Computed values

GGA-PBEsol gives orthorhombic KNaBi₂Hf₄O₁₂ (space group Pmm2, No. 25) a mean distance from Na to its 20 nearest neighbours of 3.229 Å.